DFT results

crystal	space group	theory	result
K2LiCoCl6	P-3m1	r2SCAN+U+rVV10	distance between the nearest cobalt and chlorine atoms 2.27 angstrom; distance between the nearest lithium and chlorine atoms 2.46 angstrom; distance between the nearest potassium and chlorine atoms 3.28 angstrom
MgHg3Se4	I-42m	r2SCAN+rVV10 shifted to the HSE06 gap	refractive index in the long-wavelength limit 2.89; electronic part of the relative permittivity (ε$_{el}$) 8.35; index of refraction at 589 nm 2.95; long-wavelength birefringence 0.019; refractive-index anisotropy at 589 nm 0.007; direct absorption edge (α = 1 μm⁻¹) 0.81 eV
Cs2KEuF6	Fm-3m	r2SCAN	volume per atom 22 Å^3/atom
Ti$_{3}$Al$_{5}$	Pmmm	r2SCAN	⟨q$_{Bader}$⟩(Ti) 0.81 e; ⟨q$_{Bader}$⟩(Al) -0.49 e
GeSe (germanium selenide)	R3m	r2SCAN	electron effective mass 0.24 m0
Ca2MgIr4Ge3	P-4m2	r2SCAN	DOS(E$_{F}$) (with SOC) 0.35 per eV per atom
ScPd$_{3}$Ga$_{2}$	P6$_{3}$/mmc	r2SCAN	⟨q$_{Bader}$⟩(Sc) 1.70 e; ⟨q$_{Bader}$⟩(Pd) -0.81 e; ⟨q$_{Bader}$⟩(Ga) 0.36 e
KAsOF$_{4}$	P2$_{1}$/c	r2SCAN	electron effective mass along a direction 9° from [001] 0.76 m0; electron mass parallel to the b-axis 0.85 m0; m$_{e}$* (9° from a*) 0.99 m0